Calculated properties

Task: estimate the rev-vdW-DF2 result for the reaction Mo(N(CH3)2)2* → Mo(CH3NCH2)(N(CH3)2)* + H* on Mo(321) (remark: this method puts whole depositions too far uphill).
Answer: reaction energy (each species adsorbed separately) -0.90 eV

Task: estimate the r2SCAN+rVV10//rev-vdW-DF2 result for the reaction CH3C(CH3)CH3* → CH3C(CH2)CH3* + H* on Ru(0001) (remark: not checked against measurements).
Answer: reaction energy (each species adsorbed separately) -0.90 eV